DFT results

Formula & Space group & Case & Theory & Work function [eV] \\
\hline
MgTi(101) slab & P4/nmm & film 10.9 angstroms in thickness & DFT (r2SCAN) & 3.60 \\